DFT results

LAK on r2SCAN geometries run on amorphous indium-zinc oxide (1:3 In:Zn), O atom (bonded to 1 In and 2 Zn; to 3 In and 2 Zn without the defect; 2.75 Å from the defect) at an O vacancy holding two H (charge +2; as one H on metal and a hydroxyl; the missing O was bonded to 1 In and 3 Zn; nearest metals Zn at 2.0 Å, Zn at 2.3 Å, Zn at 2.4 Å, In at 2.4 Å and Zn at 3.2 Å) (remark: such values missed their lab check; a learned potential made the glass) finished: ¹⁷O QCC (C_Q) = 2.16 MHz
LAK on r2SCAN geometries run on In-Ga-Zn oxide (amorphous, 1:3:2 metal atomic ratio), O atom (bonded to 1 Ga and 2 Zn; 3.33 Å from the defect) at an O vacancy (charge +2; the missing O was bonded to 3 Ga; nearest metals Ga at 1.7 Å, Ga at 1.9 Å, Zn at 3.1 Å, Zn at 3.3 Å and Ga at 3.4 Å) (remark: such values missed their lab check; a learned potential made the glass; includes a lasting rearrangement of the glass) finished: ¹⁷O QCC (C_Q) = 4.03 MHz
HSE06 on r2SCAN geometries run on amorphous Ga-Zn oxide (Ga:Zn = 1:1), O atom (bonded to 2 Ga and 1 Zn at 1.85 to 2.10 Å), defect-free, quenched sample 2 (remark: such values missed their lab check; a learned potential made the glass) finished: ¹⁷O QCC (C_Q) = 5.55 MHz
LAK on r2SCAN geometries run on In-Ga-Zn oxide (amorphous, 5:1:3 metal atomic ratio), O atom (bonded to 3 In; 3.08 Å from the defect) at an O vacancy holding one H (charge +1; as H on metal; the missing O was bonded to 3 In and 1 Zn; nearest metals In at 2.0 Å, In at 2.2 Å, Zn at 2.2 Å, In at 2.7 Å and In at 3.5 Å) (remark: such values missed their lab check; a learned potential made the glass; the sign means little, as η is near 1) finished: ¹⁷O QCC (C_Q) = -2.43 MHz
DFT (r2SCAN) run on amorphous InGaZnO₄ (a-InGaZnO₄), O atom (bonded to 1 Ga and 3 Zn; 2.96 Å from the defect) at an O vacancy holding one H (charge +1; as H on metal; the missing O was bonded to 2 In, 1 Ga and 1 Zn; nearest metals Ga at 1.7 Å, In at 2.4 Å, Zn at 2.6 Å, In at 2.8 Å and Zn at 3.2 Å) (remark: such values missed their lab check; a learned potential made the glass) finished: ¹⁷O QCC (C_Q) = -4.04 MHz, quadrupolar asymmetry parameter η_Q = 0.55
HSE06 on r2SCAN geometries run on In-Ga-Zn oxide (amorphous, 1:3:6 metal atomic ratio), O atom (bonded to 2 Ga and 2 Zn; 3.45 Å from the defect) at interstitial H (charge -1; as a hydroxyl; nearest metals Zn at 2.3 Å, Zn at 2.4 Å, Ga at 2.4 Å, Zn at 2.7 Å and Zn at 2.9 Å) (remark: such values missed their lab check; a learned potential made the glass; metals trap two of the electrons, and in HSE06 such forms are almost never as stable as charge +1) finished: ¹⁷O QCC (C_Q) = 2.06 MHz
LAK on r2SCAN geometries run on In-Ga-Zn oxide (amorphous, 1:1:4 metal atomic ratio), O atom (bonded to 1 Ga and 2 Zn; 3.50 Å from the defect) at an O vacancy (charge +2; the missing O was bonded to 1 In and 3 Zn; nearest metals Zn at 1.9 Å, Zn at 2.1 Å, In at 2.2 Å, Zn at 2.5 Å and Zn at 3.6 Å) (remark: such values missed their lab check; a learned potential made the glass) finished: ¹⁷O QCC (C_Q) = 4.04 MHz
HSE06 on r2SCAN geometries run on amorphous indium-zinc oxide (1:2 In:Zn), O atom (of a hydroxyl; neighbours Zn at 1.99 Å (which has 4 O), Zn at 2.04 Å (4 O), Zn at 2.06 Å (4 O); H at 0.969 Å; 0.97 Å from the defect) at interstitial H (charge -1; as a hydroxyl; nearest metals Zn at 2.5 Å, Zn at 2.5 Å, In at 2.5 Å, Zn at 2.6 Å and Zn at 2.8 Å) (remark: such values missed their lab check; a learned potential made the glass; metals trap two of the electrons, and in HSE06 such forms are almost never as stable as charge +1) finished: ¹⁷O QCC (C_Q) = -6.61 MHz, quadrupolar asymmetry parameter η_Q = 0.61
LAK on r2SCAN geometries run on amorphous Ga₂O₃ (a-Ga₂O₃), O atom (bonded to 3 Ga; 3.00 Å from the defect) at interstitial H (charge +1; as a hydroxyl; nearest metals Ga at 2.3 Å, Ga at 2.4 Å, Ga at 2.4 Å, Ga at 2.8 Å and Ga at 3.0 Å) (remark: such values missed their lab check; a learned potential made the glass) finished: ¹⁷O QCC (C_Q) = 4.95 MHz
LAK on r2SCAN geometries run on In-Ga-Zn oxide (amorphous, 2:3:1 metal atomic ratio), O atom (bonded to 1 In, 1 Ga and 1 Zn; 3.07 Å from the defect) at interstitial H (charge -1; as H on metal; nearest metals Zn at 1.6 Å, Ga at 2.6 Å, Ga at 2.7 Å, Ga at 3.1 Å and Ga at 3.1 Å) (remark: such values missed their lab check; a learned potential made the glass; usually not the lowest form at this charge) finished: ¹⁷O QCC (C_Q) = -4.61 MHz
DFT (r2SCAN) run on amorphous In-Ga-Zn oxide (In:Ga:Zn = 1:1:2), O atom (bonded to 1 In, 1 Ga and 1 Zn; 2.95 Å from the defect) at an O vacancy (charge +2; the missing O was bonded to 2 Ga and 1 Zn; nearest metals Ga at 1.7 Å, Zn at 1.9 Å, Ga at 1.9 Å, Zn at 3.3 Å and In at 3.3 Å) (remark: such values missed their lab check; a learned potential made the glass; the structure isn't a minimum in HSE06; includes a lasting rearrangement of the glass) finished: ¹⁷O QCC (C_Q) = 5.41 MHz, quadrupolar asymmetry parameter η_Q = 0.42
LAK on r2SCAN geometries run on In-Ga-Zn oxide (amorphous, 2:1:1 metal atomic ratio), O atom (bonded to 2 In and 2 Zn; 2.74 Å from the defect) at an O vacancy holding two H (charge +2; as one H on metal and a hydroxyl; the missing O was bonded to 2 In and 2 Zn; nearest metals Zn at 1.9 Å, In at 2.2 Å, In at 2.2 Å, Zn at 2.6 Å and Zn at 3.5 Å) (remark: such values missed their lab check; a learned potential made the glass) finished: ¹⁷O QCC (C_Q) = 1.98 MHz
HSE06 on r2SCAN geometries run on In-Ga-Zn oxide (amorphous, 5:1:6 metal atomic ratio), O atom (bonded to 1 In, 1 Ga and 1 Zn; 3.81 Å from the defect) at interstitial H (charge -1; as a hydroxyl; nearest metals Zn at 2.4 Å, Zn at 2.5 Å, In at 2.7 Å, Zn at 2.9 Å and Zn at 3.3 Å) (remark: such values missed their lab check; a learned potential made the glass; it may ionize in a larger cell; metals trap two of the electrons, and in HSE06 such forms are almost never as stable as charge +1; the sign means little, as η is near 1) finished: ¹⁷O QCC (C_Q) = 3.51 MHz
LAK on r2SCAN geometries run on amorphous In-Ga-Zn oxide (In:Ga:Zn = 1:4:1), O atom (bonded to 3 Ga; 3.17 Å from the defect) at an O vacancy holding one H (charge -1; as H on metal; the missing O was bonded to 3 Ga; nearest metals Ga at 1.5 Å, Ga at 1.6 Å, Ga at 2.1 Å, Ga at 2.7 Å and Ga at 3.4 Å) (remark: such values missed their lab check; a learned potential made the glass; metals trap two of the electrons, and in HSE06 such forms are almost never as stable as charge +1; the sign means little, as η is near 1) finished: ¹⁷O QCC (C_Q) = 4.10 MHz
HSE06 on r2SCAN geometries run on amorphous indium-gallium oxide (1:5 In:Ga), O atom (bonded to 1 In and 2 Ga; 3.16 Å from the defect) at interstitial H (charge +1; as a hydroxyl; nearest metals In at 2.4 Å, Ga at 2.5 Å, In at 2.6 Å, Ga at 3.0 Å and Ga at 3.4 Å) (remark: such values missed their lab check; a learned potential made the glass) finished: ¹⁷O QCC (C_Q) = 4.22 MHz
HSE06 on r2SCAN geometries run on amorphous In-Ga-Zn oxide (In:Ga:Zn = 10:1:1), O atom (of a hydroxyl; neighbours Ga at 1.95 Å (which has 4 O), In at 2.40 Å (6 O), In at 2.58 Å (6 O); H at 0.989 Å; 0.99 Å from the defect) at interstitial H (charge -1; as a hydroxyl; nearest metals Ga at 2.4 Å, In at 2.8 Å, In at 3.0 Å, In at 3.1 Å and In at 3.1 Å) (remark: such values missed their lab check; a learned potential made the glass; metals trap two of the electrons, and in HSE06 such forms are almost never as stable as charge +1; includes a lasting rearrangement of the glass) finished: ¹⁷O QCC (C_Q) = 6.59 MHz, quadrupolar asymmetry parameter η_Q = 0.70
HSE06 on r2SCAN geometries run on amorphous In₂O₃ (a-In₂O₃), O atom (bonded to 3 In at 2.05 to 2.11 Å), defect-free, quenched sample 2 (remark: such values missed their lab check; a learned potential made the glass) finished: ¹⁷O QCC (C_Q) = 5.29 MHz
HSE06 on r2SCAN geometries run on amorphous In-Ga-Zn oxide (In:Ga:Zn = 3:1:1), O atom (neighbours Zn at 1.94 Å (which has 4 O), In at 2.01 Å (5 O), In at 2.10 Å (6 O), Zn at 2.19 Å (4 O); 2.2 Å from the defect) at an O vacancy (charge +2; the missing O was bonded to 2 In, 1 Ga and 1 Zn; nearest metals Zn at 2.1 Å, In at 2.4 Å, Ga at 2.5 Å, In at 2.7 Å and Zn at 3.3 Å) (remark: such values missed their lab check; a learned potential made the glass; includes a lasting rearrangement of the glass) finished: ¹⁷O QCC (C_Q) = 2.90 MHz, quadrupolar asymmetry parameter η_Q = 0.16
DFT (r2SCAN) run on In-Ga-Zn oxide (amorphous, 4:2:3 metal atomic ratio), O atom (bonded to 2 In and 1 Ga; 3.29 Å from the defect) at interstitial H (charge -1; as H on metal; nearest metals In at 2.0 Å, In at 2.0 Å, In at 2.3 Å, Zn at 3.0 Å and Zn at 3.0 Å) (remark: such values missed their lab check; a learned potential made the glass; usually not the lowest form at this charge; includes a lasting rearrangement of the glass) finished: ¹⁷O QCC (C_Q) = 4.18 MHz, quadrupolar asymmetry parameter η_Q = 0.53
DFT (r2SCAN) run on In-Ga-Zn oxide (amorphous, 1:2:1 metal atomic ratio), O atom (bonded to 3 In and 1 Ga; 2.61 Å from the defect) at an O vacancy (charge 0; the missing O was bonded to 3 In; nearest metals In at 1.8 Å, In at 2.0 Å, In at 2.6 Å, Ga at 3.4 Å and Ga at 4.0 Å) (remark: such values missed their lab check; a learned potential made the glass; includes a lasting rearrangement of the glass) finished: ¹⁷O QCC (C_Q) = -3.12 MHz, quadrupolar asymmetry parameter η_Q = 0.43
LAK on r2SCAN geometries run on amorphous In-Ga-Zn oxide (In:Ga:Zn = 2:2:1), O atom (bonded to 2 In and 1 Ga; 1.78 Å from the defect) at interstitial H (charge -1; as a hydroxyl; nearest metals In at 2.6 Å, In at 2.8 Å, In at 2.9 Å, Ga at 3.0 Å and In at 3.1 Å) (remark: such values missed their lab check; a learned potential made the glass; the structure isn't a minimum in HSE06; metals trap two of the electrons, and in HSE06 such forms are almost never as stable as charge +1; includes a lasting rearrangement of the glass) finished: ¹⁷O QCC (C_Q) = -3.73 MHz